Computed values

With DFT-r2SCAN, we obtain for the (100) surface of CoTi2S4 (space group C2/m) (ending in half a plane of Co over 2 S) a surface relaxation Δz of the outer Co atoms (relative to the slab center, outward positive) of -0.45 Å.
Calculations on the (001) surface of PdP2O6 (space group Pmna) (ending in half a plane of O over 2 O and PdP2, from the bulk band edges) with DFT-r2SCAN yield an electron affinity (EA) of 6.05 eV.
With r2SCAN+rVV10 with HSE06 band edges, we obtain for a Si dopant on an Al site in tetragonal AgAlMg₂Te₄ (space group No. 121) (in the growth that favours it most) a midgap formation energy of 0.89 eV.
With DFT-r2SCAN, we obtain for the (001) surface plane of orthorhombic CoHfSi (space group No. 62) (outermost layer Hf, subsurface Si) a surface relaxation Δz of the outer Hf atoms (relative to the slab center, outward positive) of -0.23 Å.
Calculations on the (001) surface plane of tetragonal AlCu₂GaTe₄ (space group No. 82) (outermost layer Ga (out of CuGa), subsurface 2 Te) with r2SCAN+rVV10 yield a WF of 4.70 eV.
With r2SCAN+U, we obtain for a neutral vacancy on the O sublattice in 6H-perovskite Ba₃NiO₉Ru₂ (site 6h at 0.52 0.03 0.25, O-rich) a total moment difference (final − initial) of 0.0 μB.
With DD-RSH-CAM, we obtain for In on Te's site in ScInTe3 (space group Cmc21) (site 4a at 0 0.06 0.75) (remark: further charges may be stable) a (3+/+) transition level above the valence band of 0.16 eV, a (3+/+) transition level below the conduction band of 1.17 eV, a (+/−) transition level above the valence band of 0.91 eV and a (+/−) transition level below the conduction band of 0.42 eV.
Calculations on the (110) surface plane of cavoite (CaO₇V₃) (outermost layer O, subsurface V) with r2SCAN+U yield an atom-projected moment m of the V atoms closest to the surface of 1.20 μB.
With r2SCAN with HSE06 band edges, we obtain for a vacancy on the Nb sublattice in trigonal Ba₃Nb₂O₉Zn (space group No. 164) a (0/−) acceptor level above the valence band of 1.82 eV, a (0/−) acceptor level below the conduction band of 2.53 eV, a (−/5−) transition level above the valence band of 2.25 eV and a (−/5−) transition level below the conduction band of 2.10 eV.
With DFT-HSE06, we obtain for the (010) surface plane of orthorhombic O₉Pb₃Ti₂Zr (space group No. 25) (outermost layer PbO, subsurface TiO₂, PbO and TiO₂, from the bulk band edges) an electron affinity (EA) of 1.83 eV.
With DFT-HSE06, we obtain for the (001) surface plane of triclinic BiHO₁₂P₄ (space group No. 2) (outermost layer O, subsurface O and PO, from the bulk band edges) an E_vac − E_VBM of 9.91 eV.
With r2SCAN+U, we obtain for the (112) surface plane of orthorhombic CrO₄V (space group No. 63) (outermost layer half a layer of O, subsurface half a layer of O and O, from the bulk band edges) an electron affinity (EA) of 5.53 eV.
Calculations on Fe on Mo's site in Ag2Mo2O7 (space group P-1) (site 2i at 0.33 0.32 0.75) with r2SCAN with HSE06 band edges (remark: further charges may be stable) yield a PL FWHM (300 K, hole capture, initial charge -2) of 0.52 eV.
Calculations on interstitial Rb in RbZr2(PO4)3 (space group R-3c) with r2SCAN with HSE06 band edges (remark: further charges may be stable) yield an E_ZPL (hole capture, initial charge 0) of 5.04 eV, a dFC (hole capture, initial charge state 0) of 1.15 eV, an average phonon energy for hole capture in charge state 0 of 98 meV, a classical NMP hole-capture barrier (initial charge state 0) of 3.29 eV, an emission peak energy for radiative hole capture in charge state 0 of 3.89 eV and a PL FWHM (300 K, hole capture, initial charge 0) of 0.81 eV.
With DFT-HSE06, we obtain for the (10-10) surface plane of trigonal ordered Cd₀.₅Zn₀.₅Te (space group No. 156) (outermost layer CdTe, subsurface ZnTe, from the bulk band edges) an electron affinity (EA) of 3.83 eV.
Calculations on rhombohedral CoIn₂O₆Sn (space group No. 146) with DFT-r2SCAN yield a first-neighbor distance r(Sn–O) of 2.04 Å, a first-neighbor distance r(Co–O) of 2.06 Å and a first-neighbor distance r(In–O) of 2.12 Å.